reactant complex of the gas-phase reaction Hf(CH3)2Cp2 + Si(OH)(OSiH3)3 → Hf(CH3)Cp2(OH) + Si(CH3)(OSiH3)3, singlet; second reactant: a molecular model of a lone silanol; surface modeled: silica; r2SCAN-D4//ωB97X-D3(BJ) (remark: not checked against measurements); enthalpy relative to the separated reactants at 298 K: -28.1 kJ mol⁻¹
CoAl(110)/3C-SiC(111) CSL heterointerface (Si-terminated SiC) with interstitial H, one solute atom per 0.90 nm², matched at 8:11 surface cells, rotated by 12.4°, SiC strained by 3.1% and -3.3%; RPBE (remark: the same calculation in r2SCAN missed its lab check; an idealized interface, with no sites tried inside the SiC; the host has moments that may be an artifact; the interface was relaxed in a higher electronic state); Rice-Wang change in work of separation per solute atom, solute on the CoAl fracture surface (negative if embrittling): -0.59 eV
gaseous AlH2(NEt2), name: (diethylamido)dihydridoaluminium; CCSD(T)//ωB97X-D3(BJ) (remark: not checked against measurements; the ion is at best metastable); adiabatic electron affinity E_ea: -0.03 eV; vertical electron detachment energy of the anion: 0.58 eV
low-density a-InGaZnO4 model with ρ = 5.24 g·cm⁻³, Ga atom (bonded to 4 O; 3.55 Å from the defect) at an O vacancy holding two H (charge +2; as one H on metal and a hydroxyl; the missing O was bonded to 2 In and 2 Zn; nearest metals In at 2.0 Å, In at 2.2 Å, Zn at 2.2 Å, Zn at 2.3 Å and Ga at 3.4 Å); r2SCAN meta-GGA (remark: such values missed their lab check; a learned potential made the glass); quadrupole interaction constant C_Q of the ⁷¹Ga nucleus: -23.6 MHz; electric field gradient asymmetry parameter: 0.88
(Al, W)-codoped t-ZrO2 (P42/nmc) with dopants on 6.25% and 3.12% of cation sites, respectively, stress-free, one quasi-random Zr29Al2WO64 cell; r2SCAN+rVV10 (remark: the tetragonal cell is distorted, and is tetragonal only on average); calculated density: 6.025 g/cm^3; ω_eff of the polar phonons: 231 1/cm
NiSi (space group Pnma), free-standing 0.77 nm thick (100) film, 12 atomic layers, both faces Si-terminated and cut 0.87 Å above the next Ni layer, with 5.4 N atoms/nm² adsorbed in an ordered layer on the top face; r2SCAN meta-GGA (remark: not checked against measurements; partly reconstructed from the ideal cut); energy of adsorption per nitrogen atom from 1/2 N2, negative when bound, neglecting zero-point vibrations: -0.34 eV
electron-impact fragmentation of CHClBrI gas into the cation CClBrI⁺ and the atomic anion H⁻; B2GP-PLYP-D3(BJ)//ωB97X-D3(BJ) (remark: not checked against measurements); thermodynamic threshold energy at 0 K: 10.99 eV
monoclinic ZrO2, Sn replacing Zr, neutral; r2SCAN meta-GGA; interatomic distance r between Sn and its 4th–5th closest O atoms: 2.14 Å; Sn–O stretching force constant for the 4th to 5th nearest O atoms: 4.2 eV/Å²; 6th shortest Sn–O interatomic distance: 2.20 Å; Sn–O stretching force constant for the 6th nearest O atom: 1.3 eV/Å²; 7th shortest Sn–O interatomic distance: 2.39 Å; Sn–O stretching force constant for the 7th nearest O atom: -1.8 eV/Å²
Ta2N (space group P-31m), Co diffusing by the vacancy mechanism, on Ta's site, paired with a vacancy of Ta; PBEsol on r2SCAN geometries (remark: not checked against measurements); vacancy–solute binding energy, positive for attraction: 0.47 eV
N* on Ir(211) with 11.0 pre-adsorbed F* per nm², 1.09 nm² cell; optB88-vdW//rev-vdW-DF2 (remark: the same calculation in rev-vdW-DF2 missed its lab check on clean surfaces; the layer rearranges into a higher form than its reference, and a lower one may exist); formation energy relative to NH3(g) and H2(g): 1.63 eV; coverage-induced change in adsorption energy from the clean surface (positive if weaker): 1.45 eV
Si_Al at the Σ3 (112)[1-10] STGB in CsCl-type IrAl, substituting on the most compressed Al site, one solute atom per 0.88 nm²; r2SCAN meta-GGA (remark: not checked against measurements); E_seg relative to a substitutional site in bulk IrAl (negative if bound): -0.33 eV
F-terminated Si(100)-(2×1) (one F per dimer atom), etch step (*Si)2(*SiF)Si• + XeF2(g) → (*Si)2(*SiF)SiF + XeF(g) (the dangling bond taking F from XeF2), 1.18 nm² cell; RPBE//r2SCAN+rVV10 (remark: not checked against measurements); energy of adsorption before reaction (negative = favourable): 0.04 eV; E_rxn (non-interacting products minus non-interacting reactants): -2.88 eV; reaction energy from separated reactants to adsorbed products: -2.79 eV; energy required to desorb the volatile reaction product: -0.09 eV
zinc-blende GeSi, C interstitial; r2SCAN with HSE06 band edges (remark: a lower state may be missing); trap level E_t − E_v (0/+): 0.36 eV; trap depth E_c − E_t (0/+): 0.74 eV; trap level E_t − E_v (-/0): 0.89 eV; trap depth E_c − E_t (-/0): 0.21 eV
wurtzite GaN co-doped with Ca (4.17% of cation sites) and Zr (4.17% of cation sites), stress-free, one quasi-random Ga44Ca2Zr2N48 cell, uniform polarization reversal through the layered hexagonal structure; DFT (PBEsol) (remark: not checked against measurements); barrier height for polarization switching: 387.3 meV per formula unit; E_reversed − E_initial (dopants fixed in place): 3.5 meV per formula unit; spontaneous polarization P_s (half the switched charge along c): 128.8 μC cm⁻²
α-cristobalite SiO2(101) with 2.4 OSiMe3 and 2.4 OH per nm², O atom (in C5H2F6O2; bonded to H and C; donating an H bond to O) of reacted hexafluoroacetylacetone (enol) (turned into C6H5F6O2 (with CH3 from the slab, on Si)), coverage 0.61 per nm²; PBEsol ΔSCF on r2SCAN+rVV10 geometries (remark: not checked against measurements; one of several forms of this termination; other products may be lower); core-level O 1s binding-energy shift (relative to O bonded to H and C in gaseous Hhfac): -2.18 eV
ScCoB4 (space group Pbam), axes c < a < b; r2SCAN meta-GGA; a-axis lattice constant: 5.757 Å; b: 11.143 Å; unit-cell edge length c: 3.203 Å
aqueous In(OH)F(H2O)-NHIn(OH)2(H2O) + HF reaction (In–N cleavage, InN cluster model), 3 further explicit waters, etchant at 1 mol/L, a path on which the metal first binds the new group; ωB97M-V/SMD//B3LYP-D4 (remark: this method missed its lab check; includes the metal's uptake of water; the metal may hold too few waters; forms with a further bridge, which can be much lower, were left out); electronic complexation energy (reactant complex minus separated reactants): -135.4 kJ mol⁻¹; electronic energy of the first transition state relative to the separated reactants (In-F forms and In-O breaks): -106.0 kJ/mol; ΔE_el of the intermediate vs. separated reactants (scissile bond intact, new non-aqua ligand on the metal): -146.2 kJ mol⁻¹; ΔE(TS2, In–N cleavage + H transfer) vs. separated reactants: -80.8 kJ mol⁻¹; electronic energy of the post-reactive complex measured from the reactants at infinite separation: -142.3 kJ mol⁻¹
(benzene)(1,3-cyclohexadiene)ruthenium adsorbed on β-Si3N4(0001) with 6.0 F and 6.0 NH per nm², coverage 0.67 per nm², intact; ωB97M-V//r2SCAN+rVV10 (remark: not checked against measurements); binding energy to the surface (negative if bound): -0.76 eV
GaN, Mg–vacancy defect pair (Mg_{Ga}–V_{N}), in its lowest form at each charge; HSE06 hybrid DFT (remark: its two charges lie on unlike sites or axes; not checked against measurements); ε(+2/0) − E_VBM at ΔV/V = -1.5% (hydrostatic): 0.696 eV; ε(+2/0) − E_VBM at ΔV/V = +1.5% (hydrostatic): 0.911 eV; defect level E(+2/0) − E_v, (001) biaxial strain of -2%: 0.496 eV; defect level E(+2/0) − E_v, (001) biaxial strain of +2%: 0.959 eV; ε(+2/0) − E_VBM for the lowest-energy orientation under [100] uniaxial stress at -1% strain: 0.721 eV; ε(+2/0) − E_VBM for the lowest-energy orientation under [100] uniaxial stress at +1% strain: 0.829 eV
monoclinic HfO2, N–Sr defect pair (N_{O}–Sr_{Hf}), charge +3, at a 3-fold site of O, C1 symmetry, local vibrational mode: the 2nd highest of 2, mainly a stretch of O-N; RPBE at r2SCAN's lattice (remark: its lab check passed, but had no case like this); harmonic vibrational frequency: 1115 1/cm
thermal ALD of RuSi on Ru/Si-terminated CsCl-type RuSi(110) from RuF5, then SiHCl3, then H2, doses: 10 Pa for 2 s then 100 Pa for 10 s then 100 Pa for 10 s, with 5 s purges; a mean-field microkinetic model on r2SCAN+rVV10//rev-vdW-DF2 (worse than guessing on published processes) (remark: this model missed its lab check; some by-products' volatility is assumed; saturation is unsure, as dense layers rebuild the surface; self-limited growth; the amount may depend on the film's assumed reach); net growth per cycle (GPC) of Ru at 400 °C: 2.8 atoms/nm²; net growth per cycle (GPC) of Si at 400 °C: 3.6 atoms/nm²
clean W(110), reaction EtI → C2H5* + I* (EtI = iodoethane), 1.13 nm² cell; optB88-vdW//r2SCAN+rVV10 (remark: not checked against measurements); reaction energy from the separated reactants to the adsorbed products: -3.10 eV
clean Ru(0001), reaction HfCl4 → HfCl3* + Cl* at a full inhibitor layer of bis(dimethylamino)dimethylsilane (bound by SiMe2(NMe2)2 → SiC6H17N2* + ½ H2; 1.9 per nm²), 1.57 nm² cell, gas at 10 Pa; transition-state theory on r2SCAN+rVV10 (remark: not checked against measurements; an unconfirmed saddle; the inhibitors move aside, over an unknown barrier; the product can fall back, so it assumes a further step that takes 1 s; with estimated vibrations); log10 of the net rate per site in s⁻¹ at 150 °C, ignoring competing reactions: 4.0; log10 of the net rate per site in s⁻¹ at 250 °C, ignoring competing reactions: 1.1; log10 of the net rate per site in s⁻¹ at 350 °C, ignoring competing reactions: -1.2
a Si dangling bond (backed by two Ge and one O) near the interface of HfO2/SiO2 on Si0.75Ge0.25(001) strained to Si, 0.4 Å into the Si0.75Ge0.25 from interface 4, the lower (001) face of Si0.75Ge0.25 against SiO2, total charge 0, reaction: among the atoms of Si-Cl + H2O, a step that breaks Si-Cl and forms Si-O, Hf-Cl and Cl-H; r2SCAN+rVV10 + transition-state theory with a kT/h prefactor (remark: one path at one site in one model; a more direct path may be much lower; not checked against measurements); log10(k_rev/s⁻¹) with zero-point energy correction at 125 °C: -5.3; log10(k_rev/s⁻¹) with zero-point energy correction at 400 °C: 2.4